DFT-r2SCAN predicts that trigonal Co7Ge2Si2 in No. 156 has a net spin moment of 0.5 Bohr magnetons per atom. DFT-PBE predicts that tetragonal ZnSnN2 in No. 115 (remark: doubtful) has a second-order elastic constant C44 of 91.12 GPa, a Poisson's ratio (Hill) of 0.294, a polycrystalline longitudinal elastic wave velocity vl of 5.893 km/s, a vt (polycrystal) of 3.186 km/s and a Debye temperature from elastic wave velocities of 440.1 K.